[HSE06 hybrid DFT] BiCuBaAs (100) surface (P4/nmm), 10.9 Å film: density of states within about 0.2 eV of the Fermi level = 0.483 states/eV per atom
[r2SCAN meta-GGA] NiSe, (110) surface slab, about 9 Å thick, with Te for the outermost Se: density of states within about 0.2 eV of the Fermi level = 0.884 states/eV per atom
[HSE06 hybrid DFT] PtIrCaSi2 (100) surface (P4/nmm), 6.1 Å film: density of states within about 0.2 eV of the Fermi level = 0.391 states/eV per atom
[MS0] Cu2AgSr (R3m): density of states within about 0.2 eV of the Fermi level = 0.365 states/eV per atom, mean Fermi velocity = 7.068 10⁵ m/s